Simulation summary

According to DFT-LDA, CdZn2S3 (I-4m2) has a Hill shear modulus of 29.39 GPa, a VRH-averaged elastic modulus E of 78.61 GPa, a C11 of 127.5 GPa, a C12 of 42.59 GPa and a C13 of 69.18 GPa.
At the DFT-LDA level, ScIn2N3 (P-3m1) ((0001) in-plane biaxial strain of -1%) shows a theoretical Eg of 1.13 eV.
At the HSE level, SnZrBr6 (R-3) shows a lattice parameter a of 6.990 angstrom, a unit-cell parameter c of 19.09 angstrom, a density of 4.252 g/cm^3 and an average nearest-neighbor distance ⟨dNN⟩ of 2.676 angstrom.
At the GGA-PBEsol level, ZrIrNiSi2 (I-4m2) shows a V/N of 14.3 Å3/atom.
At the r²SCAN level, LaZnGa (P63/mmc) shows a density of 6.463 g/cm^3, an average nearest-neighbor distance ⟨dNN⟩ of 2.822 angstrom, a lattice parameter a of 4.489 angstrom, a unit-cell parameter c of 8.069 angstrom and a ⟨dNN⟩ (La site, 12-fold coordination) of 3.284 angstrom.
According to HSE06+D3, Sr2TeBr2 (R-3m) (+1.5% uniaxial strain along [0001]) has a lowest zone-center optical phonon frequency (negative if imaginary) of 52.19 cm-1.
At the GGA-PBEsol level, Li4Sr3Sn2N6 (C2/m) (remark: doubtful) shows a hole effective mass (harmonic mean over directions) of 0.610 m0.
At the r²SCAN level, Ba3GeO5 (P-43m) shows a lattice parameter a of 5.570 angstrom, a density of 5.427 g/cm^3, an average nearest-neighbor distance ⟨dNN⟩ of 2.188 angstrom and a mean shortest distance from O to any other atom of 1.968 angstrom. As measured, Ba3GeO5 (tetragonal) has a density of 5.79 g/cm³.
According to SG4, tetragonal FeSi2 ((001) in-plane biaxial strain of -1.6%) has a DOS near EF (about ±0.2 eV) of 0.373 states/eV per atom, an average vF of 2.754 10⁵ m/s, a strain energy of 8.372 meV per atom and an average in-plane stress (tensile positive) of -7.053 GPa.
According to LDA+SOC, Ta2VMo3 (P4/mmm) has a DOS near EF (about ±0.2 eV) of 0.668 states/eV per atom.
At the GGA-PBEsol level, SnSiGe2 (P3m1) shows a V/N of 24.8 Å3/atom.
At the r2SCAN0 level, In3Al2AsSb4 (R3m) (-2% biaxial strain in the (10-10) plane) shows a theoretical lowest direct band-gap energy E_dir of 1.079 eV.
According to PET-OMat-S (machine-learned potential), Ta4AgPd5 (Cmmm) has a ΔHf of -0.20 eV per atom.
According to HSE06+D3(BJ), Zr2SSeTe2 (P3m1) (-0.8% [11-20] uniaxial strain) has a V/N of 25.2 Å3/atom.
According to HISS, Nb5Cr (Cmmm) (external pressure of 20 GPa) has a V/N of 15.4 Å3/atom.
At the r²SCAN level, AgCu2AlO4 (I-42m) shows a ΔHf of -1.31 eV per atom.
At the GGA-PBEsol level, Zr2PdCu2 (I4/mmm) (remark: without LO-TO splitting) shows a top zone-centre optical mode of 209 cm-1.
According to DFT-LDA, Li6BiSb (P4/mmm) has a ΔH_mix relative to Li3Sb (Fm-3m) and Li3Bi (Fm-3m) of 1.808 meV per atom.
According to HSE, TaZnGaGe (I-4m2) has a lowest zone-center optical phonon frequency (negative if imaginary) of 62.95 cm-1.
At the DFT-LDA level, TiW2MoS2Se6 (Pmm2) shows a ΔHf of -0.80 eV per atom.
At the optPBE-vdW level, Mn5Ge (P-3m1) (remark: doubtful) shows a DOS near EF (about ±0.2 eV) of 1.260 states/eV per atom, an electron spin polarization in an energy window around EF of 99.00 % and a largest atomic spin magnetic moment of 2.558 μB.
According to PBE0, Tl2NiBr5 (I4mm) has a largest atomic spin magnetic moment of 1.048 μB.
According to GGA-PBEsol, Ga2AlP2As (P-3m1) (on the lattice of In2AlP2As) has a ρλ along the c-axis of 11.41 10⁻¹⁶ Ω m².
At the DFT-LDA level, Ti2Co (I4/mmm) (external pressure of 2 GPa) shows a DOS near EF (about ±0.2 eV) of 1.010 states/eV per atom, an average vF of 2.511 10⁵ m/s and a largest atomic spin magnetic moment of 0.000 μB.
According to r²SCAN, K3Au2I (P4/mmm) has a lowest zone-center optical phonon frequency (negative if imaginary) of 28.72 cm-1.
At the HLE17 level, GeSi7 (Cm) shows a theoretical lowest direct band-gap energy E_dir of 1.787 eV.
According to rVV10, ZrPt2Se5Te (Cm) has a V/N of 25.0 Å3/atom.
According to GGA-PBEsol, Lu3C2 (P-3m1) has a C33 of 80.93 GPa, a C44 of 14.72 GPa, an orientationally averaged unscreened plasma frequency of 2.263 eV, a bare in-plane plasma frequency ωp,ab of 2.606 eV, a free-carrier plasma energy in the c direction of 1.337 eV and a product of resistivity and electron mean free path, averaged over directions of 25.64 10⁻¹⁶ Ω m².
At the GGA-PBEsol level, Zr3IrRh2Zn3 (P-62m) shows a V/N of 16.3 Å3/atom.
According to GGA-PBEsol, SrClBr (R-3m) (-0.5% biaxial strain in the (11-20) plane) has a V/N of 29.9 Å3/atom.
According to MS0, Ba4Hg2BiAsSb2 (Pm) (remark: doubtful: it includes the strain energy of another functional's geometry) has a ΔHf of -0.91 eV per atom.
According to GGA-PBEsol, LiCo2Ge (Fm-3m) has a total EPC strength λ of 0.107 and an average distance an electron travels between collisions at room temperature of 21.22 nm.